Computed values

- amorphous In-Ga-O with In:Ga = 3:1, O atom (bonded to 2 In and 2 Ga; to 1 In and 2 Ga without the defect; 2.70 Å from the defect) at an O vacancy holding one H (charge +1; as H on metal; the missing O was bonded to 3 In and 1 Ga; nearest metals Ga at 1.8 Å, In at 2.3 Å, In at 2.4 Å, In at 2.8 Å and In at 3.7 Å): LAK on r²SCAN geometries (remark: such values missed their lab check; a learned potential made the glass) quadrupole coupling C_Q of ¹⁷O -3.84 MHz
- α-quartz silicon dioxide, Si-site Pb (Pb(Si)): HSE06 distance from the Pb atom to its nearest neighbour, O (charge +1) 1.96 Å, displacement of the Pb atom from the lattice site (charge +1) 0.68 Å, distance from the Pb atom to its nearest neighbour, O (charge 0) 1.98 Å, displacement of the Pb atom from the lattice site (charge 0) 0.14 Å, distance from the Pb atom to its nearest neighbour, O (charge -1) 2.12 Å, displacement of the Pb atom from the lattice site (charge -1) 0.24 Å
- gas-phase reaction Ni(MeCp)2 + H2O → Ni(MeCp)(OH) + MeCpH: CCSD(T)//PBE0-D3(BJ) (remark: not checked against measurements; the program warned about an electronic state) reaction enthalpy at 298 K 123.4 kJ/mol
- MFM capacitor at V = 0 (film: Pca21 HfO₂ (001), both electrodes: Ta (110)), t = 8 cation planes, Ta (bcc) strained to film, abrupt, single-domain, P relative to Fm-3m fluorite: RPBE on r²SCAN+rVV10 geometries (remark: the same calculation in r2SCAN+rVV10 missed its lab check; includes any change in the interface's bonding) change in the electron barrier on polarization switching (pointing away from the electrode minus toward it) -0.46 eV